Simulation summary

Neutral antisite phosphorus on the gallium sublattice in Ga3Al4P7 (space group R3, #146) (vs. pure elements, 28 atoms/cell) was studied in DFT (LDA) (remark: doubtful: it includes the strain energy of another functional's geometry), where its formation energy equals 2.63 eV.
Sb6S4Se2Te3 (space group Cm) was studied in rVV10 (remark: doubtful: the gap is so narrow that the bands may be inverted), where its hole mass (harmonic mean over directions) equals 0.352 m_e.
a Ga2SSeTe(010) slab (space group Cm, #8) (d_slab = 5.8 Å) was studied in DFT-HSE06, where its computed band gap equals 2.62 eV.
Ag2BiSbF8 (space group I4/mmm) was studied in DFT-PBEsol, where its elastic Debye temperature equals 259.1 K.
A potassium-on-hafnium substitution in 1T-HfTe2 (1 of 9 replaced) was studied in mBEEF, where its density of states within about 0.4 eV of the Fermi level equals 0.351 states/eV per atom.
IrPTe (space group Pmn21, #31) was studied in SevenNet-l3i5 (machine-learned potential), where its volume equals 19.5 Å³ per atom.
Within PET-OMat-S (machine-learned potential), Sr2MgPt2Sn3 (space group Cm) is found to have a shear modulus (Hill average) of 28.95 GPa, a Young's modulus (Hill average) of 73.87 GPa, a Poisson's ratio (Hill average) of 0.276, a longitudinal speed of sound in a polycrystal of 3.458 km/s, a transverse speed of sound in a polycrystal of 1.923 km/s and an elastic Debye temperature of 217.8 K.
a TaMn2Co3(010) slab (space group Cmmm, #65) (d_slab = 6.2 Å) was studied in PBEsol+SOC, where its net magnetic moment equals 1.37 μB per atom.
a RbScGeBr6(11-20) slab (space group P312, #149) (d_slab = 7.0 Å) was studied in DFT-PBEsol, where its electron affinity equals 3.68 eV.
Within TM, neutral boron in an interstitial position in La2Nb2O5S2 (space group I4/mmm, #139) (33-atom host supercell) is found to have a density of states within about 0.4 eV of the Fermi level of 0.104 states/eV per atom.
Within DFT-r2SCAN, an indium-on-cadmium substitution (next to 3 S and 1 Se) in Cd6S4SeTe (space group R3, #146) (1 of 12 replaced) (remark: doubtful: the moment doesn't fit the electron count, so bands are partly filled on this k-mesh) is found to have a net spin moment of the cell of 0.778 μB and a largest spin moment on one atom of 0.199 μB.
A molybdenum-on-chromium substitution in CrAu5 (space group Cmmm, #65) (1 of 4 replaced) was studied in MS1, where its density of states within about 0.4 eV of the Fermi level equals 0.433 states/eV per atom, its spin polarisation near the Fermi level equals -4.36 %, its net spin moment of the cell equals 0.869 μB and its largest spin moment on one atom equals 3.842 μB.